Calculations on tetragonal (P42/nmc) ZrO2 with Y on 12.5% of the cation sites and compensating vacancies on 3.12% of the O sites (clamped to the polar phase's (001) plane at -2% biaxial strain, in its own lowest orientation, one quasi-random Zr28Y4O62 cell) with LDA (remark: not checked against measurements) yield a shortest edge of the pseudocubic cell of 4.955 Å, a middle edge of the pseudocubic cell of 5.106 Å and a longest edge of the pseudocubic cell of 5.115 Å.
Calculations on a Zn atom (bonded to 4 O; to 5 O without the defect; 1.81 Å from the defect) at an O vacancy (charge 0; the missing O was bonded to 1 In, 1 Ga and 2 Zn; nearest metals Zn at 1.7 Å, In at 1.7 Å, Zn at 1.8 Å, Ga at 2.4 Å and Ga at 3.6 Å) in amorphous In-Ga-Zn-O (In:Ga:Zn = 1:4:1) with r2SCAN (remark: not checked against measurements; a learned potential made the glass; with the core hole its sign may differ) yield an initial-state Zn 1s binding-energy shift (relative to its element's mean in the defect-free film) of 0.91 eV and an initial-state Zn 1s binding-energy shift (relative to the same atom without the defect) of 0.63 eV.
Calculations on a defect pair of a Si-on-C antisite defect and a Mg substitutional on Si in 4H-SiC (4H polytype, charge -1, spin 1/2, on the quasi-cubic site of C and the quasi-cubic site of Si, about C3v symmetry, nucleus: C with 3 Si at 1.81 to 1.84 Å and 1 Mg at 2.03 Å, 3.17 Å from the atom with the most spin, mean of 3 alike) with r²SCAN on HSE06 geometries (remark: in a test radical the isotropic part was over 25% off the all-electron value) yield an isotropic ¹³C hyperfine coupling a of 27.8 MHz and an axial ¹³C hyperfine coupling b (A∥ = a + 2b) of 6.50 MHz.
Calculations on a C atom (in C11H24HfN3; bonded to 3 H and N; C-N 1.47 Å; one of 2 alike) of reacted HfCp(NMe2)3 (turned into C11H24HfN3 (with H from the slab, on Hf and O)) on hydroxylated monoclinic HfO2 (001) facet with 7.6 μ-OH groups per nm² (adsorption density 0.95 nm⁻²) with HSE06 ΔSCF on r²SCAN+rVV10 geometries (remark: not checked against measurements; other products may be lower) yield a core-level C 1s binding-energy shift (relative to C bonded to 3 H and N in gaseous HfCp(NMe2)3) of -0.33 eV.
With r2SCAN, we obtain for a Ga atom (with a share of the trapped electrons; neighbours O at 1.86, 1.89 and 1.95 Å; nearest metal Zn at 2.71 Å; 1.67 Å from the defect) at an O vacancy (charge 0; the missing O was bonded to 2 In, 1 Ga and 1 Zn; nearest metals Zn at 1.5 Å, Ga at 1.7 Å, In at 2.2 Å, In at 2.7 Å and In at 3.2 Å) in amorphous In-Ga-Zn-O (In:Ga:Zn = 3:2:1) (remark: such values missed their lab check; a learned potential made the glass; the sign means little, as η is near 1) a quadrupole coupling C_Q of ⁷¹Ga of 12.5 MHz and a field-gradient asymmetry η of 0.91.
With PBEsol + Landauer transport, we obtain for Ni solute at the bcc Mo Σ17(530)[001] STGB (solute in place of Mo, solute density per area 1.15 nm⁻²) (remark: the same calculation in r2SCAN missed its lab check on pure metals' clean boundaries; may not be converged) a specific resistance added to the clean boundary's of -0.061 fΩ m², a specific resistance of 0.750 fΩ m², a mean electron reflection probability of 48.1 % and a Landauer conductance per area of 0.6412 ×10¹⁵ S/m².
Calculations on GdScO3 perovskite (biaxially strained (110) film, ε = -2%, Pnma structure, pseudocubic axes a_pc ≤ b_pc) with LDA (remark: the same calculation in PBEsol on the r2SCAN+rVV10 structure missed its lab check) yield an optical permittivity along a of 4.97, an optical permittivity along b of 4.97 and an optical permittivity along c of 4.68.
Calculations on a C atom (in C5H8O2; bonded to 2 C and O) of reacted acetylacetone (enol) (turned into C6H11O2 (with CH3 from the slab, on Si)) on amorphous SiO2 with 2.1 OSiMe3 and 2.1 OH per nm² (coverage 0.69 per nm²) with PBEsol ΔSCF on r²SCAN+rVV10 geometries (remark: its lab check passed, but had no case like this; one small patch, and a learned potential made the glass; the surface is metastable, as it has a lower form; other products may be lower) yield a core-level C 1s binding energy (from the vacuum level of the adsorbate-free surface, calibrated to one measured line) of 291.04 eV.
With HSE06 ΔSCF on r²SCAN+rVV10 geometries, we obtain for a surface Zn atom (bonded to 2 O and 2 F, and to Cl of the adsorbate; 2.6 Å below the adsorbate-free surface's top heavy atom) beside reacted TiCl4 (split into Cl3Ti (on F, O and Zn) and Cl (on Zn)) on fluorinated wurtzite ZnO(10-10), with 11.9 F per nm² (coverage 0.75 per nm²) (remark: its lab check passed, but had no case like this; the surface is metastable, as it has a lower form; other products may be lower) a core-level Zn 2p3/2 binding-energy shift (relative to the substrate's own line) of 0.84 eV.
Calculations on a defect pair of a F interstitial and a Li substitutional on Ga in wurtzite GaN (total spin moment of 0 μB in the +1 charge state and 1 μB in the 0 charge state) with r2SCAN (remark: the same atoms are lower as another defect; the spin is unsure; may be a broken-symmetry spin state; one charge would lose its carrier to a band; from an extrapolated curve; such values missed their lab check) yield a relaxation energy (charge +1, from the geometry of charge 0) of 0.42 eV and a Huang Rhys factor (charge +1, from the geometry of charge 0) of 13.
Calculations on SiHMe3 adsorbed on hydroxylated rutile SnO2(110), with 4.7 terminal OH and 4.7 bridging OH per nm² (intact molecule, surface coverage 0.78 nm^-2) with RPBE-D3//r²SCAN+rVV10 (remark: not checked against measurements; depends on the slab's thickness; at best metastable, as a reacted form is lower in r2SCAN+rVV10) yield an adsorption energy (negative if bound) of -0.39 eV.
With HSE06 on r²SCAN geometries, we obtain for an O atom (bonded to 1 In and 3 Zn; 2.64 Å from the defect) at an O vacancy (charge +2; the missing O was bonded to 1 In, 1 Ga and 2 Zn; nearest metals Zn at 2.2 Å, Ga at 2.3 Å, Zn at 2.4 Å, In at 2.6 Å and Zn at 3.4 Å) in amorphous In-Ga-Zn-O (In:Ga:Zn = 2:1:3) (remark: such values missed their lab check; a learned potential made the glass) a quadrupole coupling C_Q of ¹⁷O of 3.13 MHz.